With GGA-PBE, we obtain for the C2ScTa(11-20) surface [R-3m, rhombohedral] (9.5 Å thick film) a D(E) averaged from about 0.2 eV below to about 0.2 eV above EF of 0.278 states/eV per atom.
With GGA-PBE, we obtain for ZrTiO4 [Pc] a lattice parameter a of 4.997 Å, a unit cell dimension b of 4.998 Å, a lattice constant c of 5.413 Å, a density of 5.019 g/cm³, an avg. NN distance rNN of 1.923 Å and a conventional unit cell angle β of 96.33 deg. Experiment gives ZrTiO4 (orthorhombic, Pbcn) a density of 5.15 g/cm³ (theoretical density from unit cell).
With GGA-PBEsol, we obtain for ZnCd2Sn3O6 [Cm] a me* of 0.19 m_e.
With r2SCAN meta-GGA, we obtain for C3NbTaTi [I4mm, tetragonal] a mean atomic volume of 11 A^3/atom.
Calculations on Cl-site S (S_Cl) (next to 6 K) in Cl3K2Na [P-3m1, trigonal] (1 in every 12 substituted) with GGA-PBEsol (remark: doubtful) yield a maximum spin magnetic moment on a single atom of 0.493 μB.
With GGA-PBEsol, we obtain for OsSbSe [P21/c] a mean atomic volume of 20 A^3/atom.
Calculations on the (11-20) surface of Be2BiI [P3m1] (8.2 Å film) with r2SCAN meta-GGA (remark: doubtful: it includes the strain energy of another functional's geometry) yield a specific surface energy of 0.1 J m-2.
With SevenNet-0 (machine-learned potential), we obtain for Sc2AlGaO6 [Cm] an E_form of -3.0 eV atom⁻¹.
With PET-MAD-S 1.6 (machine-learned potential), we obtain for the CdHgSSe(11-20) surface [P3m1, trigonal] (4.2 Å thick film) a specific surface energy of 0.2 J m-2.
Calculations on the ordered Ge0.25Si0.75(100) surface [C2/m, monoclinic] (d_slab = 19.0 Å, hydrogen termination) with HSE06@PBE yield an ionisation energy of 4.9 eV.
With GGA-PBE, we obtain for ordered Sn0.5Si0.5O2 [Cmmm, orthorhombic] a mean atomic volume of 10 A^3/atom.
Calculations on Si-site As (As_Si) in B31 nickel monosilicide (x_As = 25%) with PW91 yield a D(E) averaged from about 0.4 eV below to about 0.4 eV above EF of 0.369 states/eV per atom.